DFT results

| Compound | Symmetry | System | Method | Remark | ΔE_sub [eV] |
|---|---|---|---|---|---|
| In6As5Sb | P-1 | Ge substituting for As (site 2 of 3), 1 in 10 | DFT (LDA) | doubtful: it includes the strain energy of another functional's geometry | 0.70 |
| TiIrCoAl | F-43m | substitutional Pt on the Ir site (Pt_Ir), 1 in every 8 substituted | DFT-r2SCAN | - | 0.04 |
| In4Al2N5P | P3m1 | substitutional C on the N site (C_N) (site 5 of 5), 1 in every 15 substituted | GAM | - | 2.81 |
| PdAu2Cu4Sn5 | P3m1 | substitutional Ni on the Cu site (Ni_Cu) (site 1 of 4), 1 in every 12 substituted | DFT-r2SCAN | doubtful | -0.51 |
| Cr3Si | Pm-3n | Nb substituting for Cr, 1 in 24 | SOGGA | doubtful: it includes the strain energy of another functional's geometry | 0.60 |
| Hf2NbSb | P4/mmm | Ta substituting for Nb, 1 in 8 | SevenNet-l3i5 (machine-learned potential) | - | 0.12 |
| Pt8In2P | Cmmm | substitutional Pb on the In site (Pb_In), 1 in every 6 substituted | DFT-HSE06 | doubtful: it includes the strain energy of another functional's geometry | 1.15 |
| MgCuIn4 | I4/mcm | Cd substituting for Mg, 1 in 4 | r2SCAN+rVV10 | - | 0.26 |
| orthorhombic BeSiN2 | Pna21 | substitutional Re on the Si site (Re_Si), 1 in every 8 substituted | r2SCAN+D3(BJ) | - | 6.90 |
| ordered GaAs0.75Sb0.25 | Pmm2 | substitutional Sn on the As site (Sn_As) (site 1 of 2), 1 in every 12 substituted | PBEsol+D3(BJ) | doubtful: it includes the strain energy of another functional's geometry | 1.02 |
| GaAlNP | Pmc21 | substitutional C on the N site (C_N), 1 in every 8 substituted | DFT-PBEsol | - | 2.62 |
| In6AsSb5 | P1 | Ga substituting for In (site 3 of 6), 1 in 18 | r2SCAN+SOC | doubtful: it includes the strain energy of another functional's geometry | 0.03 |
| Y6Se2S3 | C2/m | La substituting for Y (next to 6 S), 1 in 18 | DFT-PBEsol | - | -0.11 |
| LaCoNiAs2 | Cmme | substitutional P on the As site (P_As) (4-fold site), 1 in every 12 substituted | DFT-HSE06 | - | -0.50 |
| AgAuS2 | P-1 | substitutional Cd on the Ag site (Cd_Ag), 1 in every 9 substituted | PBEsol+D3 | doubtful: it includes the strain energy of another functional's geometry | -1.47 |
| LiH2AsOF6 | Imma | Mn substituting for Li, 1 in 4 | DFT-PBEsol | doubtful: two programs disagree under PBEsol | 3.17 |
| δ-Cr | - | substitutional Nb atom (Nb_Cr) (14-fold site), 1 in every 32 substituted | DFT-PBEsol | - | 0.74 |
| Pd4Ag3Cu | C2/m | Hg substituting for Ag (next to 4 Ag and 8 Pd), 1 in 12 | SevenNet-0 (machine-learned potential) | - | -0.33 |
| Zr4MoIn3 | P4/mmm | substitutional Hf on the Zr site (Hf_Zr) (13-fold site), 1 in every 16 substituted | DFT-PBEsol | - | 0.02 |
| TiNb6Ga | Amm2 | substitutional W on the Ti site (W_Ti), 1 in every 4 substituted | DFT-PBEsol | - | 0.47 |
| IrGe4 | P3121 | Lu substituting for Ir, 1 in 6 | SevenNet-l3i5 (machine-learned potential) | - | 0.87 |
| La4Ti3O12 | R-3 | substitutional Au on the Ti site (Au_Ti) (site 1 of 2), 1 in every 6 substituted | DFT-HSE06 | - | 11.75 |
| Zr2Pt2GaAl | P-6m2 | substitutional Si on the Ga site (Si_Ga), 1 in every 6 substituted | DFT-PBEsol | - | -0.24 |
| L12 VIr3 | - | substitutional Cd on the vanadium site (Cd_V), 1 in every 8 substituted | rev-vdW-DF2 | doubtful: it includes the strain energy of another functional's geometry | 2.88 |